Simulation summary

Q: What does r²SCAN+rVV10 give for SF6 on an otherwise clean Ta(110) surface (intact molecule, surface coverage 0.81 nm^-2) (remark: at best metastable, as a reacted form is lower in r2SCAN+rVV10)?
A: The minimum non-bonding separation of adsorbate F from surface Ta is 3.43 Å and the largest change in d(S–F) from the free to the adsorbed molecule is 0.008 Å.